Simulation summary

pristine W(110), Mo(CO)6 adsorbed on a full inhibitor layer of butylphosphonic acid (bound by BuPO3H2 → PC4H10O3* + ½ H2; 5.4 per nm²), less one molecule per cell,, 1.48 nm² periodic slab, gas held at 10 Pa
functional: transition-state theory on rev-vdW-DF2//r2SCAN+rVV10
remark: not checked against measurements; the reference layer relaxed to a lower form; with estimated vibrations
log10 of the equilibrium fractional coverage by the intact molecule, ignoring reactions (250 °C): -9.1

pristine Cu(111), HfCl4 adsorbed on a full inhibitor layer of 1,3-dimethylimidazol-2-ylidene (bound by IMe → C5H7N2* + ½ H2; 3.4 per nm²), less one molecule per cell,, 1.48 nm² periodic slab, gas held at 10 Pa
functional: transition-state theory on r2SCAN+rVV10
remark: not checked against measurements; with estimated vibrations
log10 of the equilibrium fractional coverage by the intact molecule, ignoring reactions (250 °C): -0.7

amorphous SiO$_2$ surface with an OH density of 4.1 nm⁻², tris(acetylacetonato)ruthenium adsorbed on a full inhibitor layer of (dimethylamino)trimethylsilane (bound by SiMe3(NMe2) + H* → SiC3H9* + C2H7N; 2.8 per nm²), less one molecule per cell,, 1.45 nm² periodic slab, gas held at 10 Pa
functional: transition-state theory on optB88-vdW//r2SCAN+rVV10
remark: not checked against measurements; crowded by its periodic images; one patch of a glass that a learned potential made; the slab has a lower form; with estimated vibrations
log10 of the equilibrium fractional coverage by the intact molecule, ignoring reactions (250 °C): -4.9

clean TiN(100), tricarbonyl(trimethylenemethane)ruthenium adsorbed on a full inhibitor layer of hexanethiol (bound by HexSH → C6H13S* + ½ H2; 5.6 per nm²), 1.78 nm² periodic slab, gas held at 10 Pa
functional: transition-state theory on optB88-vdW//r2SCAN+rVV10
remark: not checked against measurements; its electronic state is in doubt; with estimated vibrations
log10 of the equilibrium fractional coverage by the intact molecule, ignoring reactions (250 °C): -10.6

amorphous Al2O3 with 7.2 OH per nm², aniline adsorbed, 1.11 nm² cell, gas at 10 Pa
functional: transition-state theory on rev-vdW-DF2//r2SCAN+rVV10
remark: not checked against measurements; one patch of a glass that a learned potential made; the slab has a lower form
log10 of the equilibrium fractional coverage by the intact molecule, ignoring reactions (250 °C): -2.2

amorphous Si$_3$N$_4$ with 4.3 NH$_2$ and 4.3 NH per 100 Å² of surface, RuO4 adsorbed on a full inhibitor layer of butylamine (bound by BuNH2 → C4H11N*; 1.7 per nm²), 1.16 nm² periodic slab, gas held at 10 Pa
functional: transition-state theory on r2SCAN+rVV10
remark: not checked against measurements; one patch of a glass that a learned potential made; the adsorbed precursor is ionized, so this holds only at about one per cell; the slab has a lower form; with estimated vibrations
log10 of the equilibrium fractional coverage by the intact molecule, ignoring reactions (250 °C): -0.3

pristine Mo(110), Mo(CO)6 adsorbed on a full inhibitor layer of bis(dimethylamino)dimethylsilane (bound by SiMe2(NMe2)2 → SiC6H17N2* + ½ H2; 2.0 per nm²), less one molecule per cell,, 1.54 nm² periodic slab, gas held at 10 Pa
functional: transition-state theory on r2SCAN+rVV10
remark: not checked against measurements; with estimated vibrations
log10 of the equilibrium fractional coverage by the intact molecule, ignoring reactions (250 °C): -9.4

pristine Ru(0001), bis(cyclopentadienyl)nickel adsorbed, 1.01 nm² periodic slab, gas held at 10 Pa
functional: transition-state theory on optB88-vdW//r2SCAN+rVV10
remark: not checked against measurements; crowded by its periodic images; the adsorbed molecule has a nearly broken bond
log10 of the equilibrium fractional coverage by the intact molecule, ignoring reactions (250 °C): 0.0

amorphous HfO$_2$ surface with an OH density of 6.7 nm⁻², methoxo(methyl)bis(methylcyclopentadienyl)hafnium adsorbed on a full inhibitor layer of trimethoxy(propyl)silane (bound by Si(nPr)(OMe)3 + H* → SiC5H13O2* + CH4O; 2.5 per nm²), 1.19 nm² periodic slab, gas held at 10 Pa
functional: transition-state theory on rev-vdW-DF2//r2SCAN+rVV10
remark: not checked against measurements; one patch of a glass that a learned potential made; with estimated vibrations
log10 of the equilibrium fractional coverage by the intact molecule, ignoring reactions (250 °C): -8.8